At the PBE level, zinc silicon diphosphide (#156) shows a min. optical phonon freq. at Γ (imag. as negative) of 83.26 1/cm.
At the PET-OMAD-S (machine-learned potential) level, Pt5Te4 (#14) shows a min. optical phonon freq. at Γ (imag. as negative) of 45.05 1/cm.
At the SevenNet-l3i5 (machine-learned potential) level, CuGaSiO4 (#9) (remark: doubtful: it relaxed to a cell whose proportions differ from the given one's by over 8%) shows a min. optical phonon freq. at Γ (imag. as negative) of 61.14 1/cm.
At the MACE-MPA-0+D3(BJ) (machine-learned potential) level, AgBiAsI (#160) shows a min. optical phonon freq. at Γ (imag. as negative) of 43.04 1/cm.
At the PBE level, TiNbC2 (#123) shows a min. optical phonon freq. at Γ (imag. as negative) of 258.4 1/cm.
According to MEAM (force field), Pt2Al3 (P-3m1) (-1.6% biaxial strain in the (0001) plane) has a min. optical phonon freq. at Γ (imag. as negative) of 136.8 1/cm.
At the PBEsol level, CdHgS2 (R3m) shows a min. optical phonon freq. at Γ (imag. as negative) of 31.09 1/cm.
At the MACE-MPA-0 (machine-learned potential) level, ScY2N3 (#164) shows a min. optical phonon freq. at Γ (imag. as negative) of 127.1 1/cm.
At the GFN1-xTB (tight binding) level, anatase (titanium(IV) oxide) (sheared by +4.5% between the [100] and [001] axes) shows a min. optical phonon freq. at Γ (imag. as negative) of -113.5 1/cm.
According to PBE, ordered TaAs0.5P0.5 (#44) has a min. optical phonon freq. at Γ (imag. as negative) of 126.6 1/cm.
According to r²SCAN+rVV10, fluorite-type CoSi2 (Fm-3m) has a min. optical phonon freq. at Γ (imag. as negative) of 344.0 1/cm.
At the GFN1-xTB (tight binding) level, wurtzite gallium mononitride (#186) (uniaxial strain ε = +2% along [1-100]) shows a min. optical phonon freq. at Γ (imag. as negative) of 96.66 1/cm.
At the LDA level, In3GaSbP3 (R3m) (-0.5% biaxial strain in the (0001) plane) shows a min. optical phonon freq. at Γ (imag. as negative) of 52.65 1/cm.
According to PBE, wurtzite cadmium monosulfide (#186) (under biaxial strain of +3% in the (0001) plane, other dimensions fixed) has a min. optical phonon freq. at Γ (imag. as negative) of 46.18 1/cm.
At the EAM (force field) level, TiMoCo6 (P-6m2) shows a min. optical phonon freq. at Γ (imag. as negative) of 67.98 1/cm.
According to LDA, TiSnS4 (#82) (+3% [001] uniaxial strain, lateral dimensions fixed) has a min. optical phonon freq. at Γ (imag. as negative) of 67.74 1/cm.
According to PET-MAD-S 1.6+D3(BJ) (machine-learned potential), ordered W0.5Mo0.5S1.25Se0.75 (#156) has a min. optical phonon freq. at Γ (imag. as negative) of 15.16 1/cm.
At the SevenNet-0 (machine-learned potential) level, HfWSiGeO8 (#44) shows a min. optical phonon freq. at Γ (imag. as negative) of 70.36 1/cm.
At the rev-vdW-DF2 level, CdI2-type hafnium(IV) selenide (uniaxial strain ε = -1.5% along [11-20]) shows a min. optical phonon freq. at Γ (imag. as negative) of 97.45 1/cm.
According to PBE, ordered In0.5Al0.5P0.5Sb0.5 (#160) (uniaxial strain ε = +1% along [11-20]) has a min. optical phonon freq. at Γ (imag. as negative) of 51.14 1/cm.
At the r2SCAN level, CdInAlO4 (#160) (lattice parameters set to MgInAlO4 values) shows a min. optical phonon freq. at Γ (imag. as negative) of 55.36 1/cm.
At the MACE-MPA-0 (machine-learned potential) level, In2GaAlO4 (P-3m1) shows a min. optical phonon freq. at Γ (imag. as negative) of 42.99 1/cm.
According to rev-vdW-DF2, Ti2Si (#166) has a min. optical phonon freq. at Γ (imag. as negative) of 238.7 1/cm.
At the CHGNet 0.3.0 (machine-learned potential) level, alpha-nickel sulphide (#194) (sheared by +2.4% between the [11-20] and [1-100] axes) shows a min. optical phonon freq. at Γ (imag. as negative) of -144.8 1/cm.